First-principles data

According to PET-OMAD-S (machine-learned potential), MoW₂Se₉ (space group Cmmm, #65) has a shear modulus (Hill average) of 24.38 GPa and a Young's modulus (Hill average) of 64.53 GPa. At the MACE-MPA-0 (machine-learned potential) level, MgCd₅S₃Se₃ (space group P3m1, #156) shows a shear modulus (Hill average) of 14.20 GPa, a Young's modulus (Hill average) of 38.55 GPa, an elastic constant C11 of 69.89 GPa, an elastic constant C12 of 35.78 GPa, an elastic constant C13 of 30.00 GPa and an elastic constant C33 of 74.64 GPa.